First-principles data

MACE-MPA-0 (machine-learned potential) gives Sr2AlNbO6 [P4/mmm] a bulk modulus of 164 GPa.
PET-OMat-S (machine-learned potential) gives Mn6IrPtN2 [P4/mmm] a bulk modulus of 90 GPa.